Calculated properties

atomic nitrogen incorporated interstitially just below the Al-terminated (001) facet of θ-CuAl2 (N coverage 9.6 atoms/nm² (7 per cell), most weakly bound atom at its most stable site 2.15–5 Å below the surface, the rest staying adsorbed) was studied in r²SCAN+rVV10 on rescaled rev-vdW-DF2 geometries (remark: the same calculation in rev-vdW-DF2 missed its lab check on pure metals; the layer reconstructs the surface, and other reconstructions may be lower; a whole plane shifted sideways, so it may depend on the slab's size; metastable, as a structure with another adatom moved lies lower; reference state: metastable, as a structure with another adatom moved lies lower), where its energy relative to adsorbed N equals -0.24 eV.